Computed values

| Formula | Space group | System | Theory | Remark | ω_max(Γ) [cm-1] |
|---|---|---|---|---|---|
| Y-Co-Cu compound Y5Co4Cu | P4/mmm, tetragonal | in the Sc5Co4Cu lattice | DFT-r2SCAN | without LO-TO splitting | 253 |
| Ta-Pd compound TaPd | P4/nmm, tetragonal | -0.8% strain applied along the [100] axis | HISS | without LO-TO splitting | 213 |